{"compound": "Ti3VRu2Si4", "space_group": "Amm2", "system": "-1.5% uniaxial strain along [010]", "method": "r²SCAN", "a [Å]": 3.852, "unit-cell parameter b [Å]": 8.608, "unit cell dimension c [Å]": 8.599, "ρ [g/cm3]": 5.929, "mean nearest-neighbour distance [Å]": 2.432, "shortest V–neighbor distance in the first coordination shell [Å]": 2.535}
{"compound": "Si2CGe", "space_group": "#8", "system": "(001) plane strained biaxially by +0.75%", "method": "r²SCAN", "a [Å]": 13.06, "unit-cell parameter b [Å]": 3.479, "unit cell dimension c [Å]": 8.419, "ρ [g/cm3]": 3.819, "mean nearest-neighbour distance [Å]": 2.067, "shortest Si–neighbor distance in the first coordination shell [Å]": 1.873}
{"compound": "C9H5N", "space_group": "#2", "system": "at 2 GPa", "method": "r2SCAN+D3(BJ)", "a [Å]": 3.548, "unit-cell parameter b [Å]": 8.412, "unit cell dimension c [Å]": 10.01, "ρ [g/cm3]": 1.482, "mean nearest-neighbour distance [Å]": 1.146, "shortest N–neighbor distance in the first coordination shell [Å]": 1.334}
{"compound": "Na2LiCa6N3Se3", "space_group": "#12", "method": "r²SCAN", "a [Å]": 11.05, "unit-cell parameter b [Å]": 6.746, "unit cell dimension c [Å]": 8.033, "ρ [g/cm3]": 3.186, "mean nearest-neighbour distance [Å]": 2.415, "interaxial angle β in the conventional cell [°]": 94.86}
{"compound": "ZrFe6P4", "space_group": "#187", "method": "r²SCAN", "a [Å]": 6.419, "unit cell dimension c [Å]": 3.468, "ρ [g/cm3]": 7.381, "mean nearest-neighbour distance [Å]": 2.253}
{"compound": "Rh2CoSe6", "space_group": "#12", "method": "GGA-PBEsol", "a [Å]": 18.32, "unit-cell parameter b [Å]": 3.656, "unit cell dimension c [Å]": 4.828, "ρ [g/cm3]": 7.588, "mean nearest-neighbour distance [Å]": 2.407, "interaxial angle β in the conventional cell [°]": 90.03}
{"compound": "PdPt3Si4", "space_group": "#2", "system": "-3% [100] uniaxial strain", "method": "r²SCAN", "a [Å]": 6.445, "unit-cell parameter b [Å]": 6.689, "unit cell dimension c [Å]": 7.009, "ρ [g/cm3]": 11.25, "mean nearest-neighbour distance [Å]": 2.412, "shortest Pt–neighbor distance in the first coordination shell [Å]": 2.398}
{"compound": "alpha-SeO2", "system": "at 4.5 GPa", "observed": "SeO2 (selenolite, tetragonal, P42/mbc) at ambient pressure: density = 4.161 g/cm³ (299 K, X-ray diffraction); SeO2 (tetragonal, P42/mbc) at ambient pressure: a = 8.35 Å", "method": "r2SCAN+D3(BJ)", "a [Å]": 7.929, "unit cell dimension c [Å]": 4.975, "ρ [g/cm3]": 4.714, "mean nearest-neighbour distance [Å]": 1.696, "shortest Se–neighbor distance in the first coordination shell [Å]": 1.645, "largest Se–ligand distance in the first coordination shell [Å]": 1.797}
{"compound": "YFe3Ni2", "space_group": "#191", "method": "GGA-PBEsol", "a [Å]": 4.814, "unit cell dimension c [Å]": 4.043, "ρ [g/cm3]": 7.649, "mean nearest-neighbour distance [Å]": 2.485}
{"compound": "Ge4SiC3", "space_group": "#187", "method": "r2SCAN+rVV10", "a [Å]": 3.444, "unit cell dimension c [Å]": 14.26, "ρ [g/cm3]": 4.020, "mean nearest-neighbour distance [Å]": 1.989}
{"compound": "CoPt4", "space_group": "#139", "method": "GGA-PBEsol", "a [Å]": 2.721, "unit cell dimension c [Å]": 19.17, "ρ [g/cm3]": 19.64, "mean nearest-neighbour distance [Å]": 2.648, "shortest Co–neighbor distance in the first coordination shell [Å]": 2.599, "largest Co–ligand distance in the first coordination shell [Å]": 2.721}
{"compound": "Mg2GeSiO6", "space_group": "Cc", "system": "+2.4% uniaxial strain along [001]", "method": "r²SCAN", "a [Å]": 9.526, "unit-cell parameter b [Å]": 8.839, "unit cell dimension c [Å]": 5.197, "ρ [g/cm3]": 3.822, "mean nearest-neighbour distance [Å]": 1.750, "shortest Mg–neighbor distance in the first coordination shell [Å]": 2.007}